Simulation summary

The etch step *Zn + *OH + HF(g) + NH3(g) → *Zn-F + H2O(g) + NH3(g) (HF turning OH into H2O, with NH3 as the proton's relay, with its F going to Zn) on amorphous InGaZnO4 with 6.9 OH per nm² (1.16 nm² cell) was studied in r2SCAN+rVV10 (remark: not checked against measurements; a better way to the gas may need less; one patch of a glass that a learned potential made; the product is barely a minimum; the surface is metastable, as it has a lower form), where its total desorption energy of both gaseous products equals 2.05 eV. The etch step (*O)SiF3 + HF(g) + MeOH(g) → *OH + CH3OH(g) + SiF4(g) (HF breaking the last Si-O back bond, with MeOH as the proton's relay; once the site has reacted with 2 HF) on amorphous SiO2 with a surface OH density of 4.1 nm⁻² (Si center with bond distances of 1.56, 1.57 and 1.57 Å to F and 1.60 Å to O before reaction, 1.60 Å bond cleaved, 1.45 nm² simulation cell) was studied in r2SCAN+rVV10 (remark: not checked against measurements; a better way to the gas may need less; one patch of a glass that a learned potential made; one site of one small amorphous model; the surface is metastable, as it has a lower form), where its total desorption energy of the two gaseous products equals 1.17 eV.